DFT results

formula & space group & functional & ΔH_f [eV/atom] \\
\hline
MgCaRb2H6 & Fm-3m, no. 225 & r2SCAN & -0.4 \\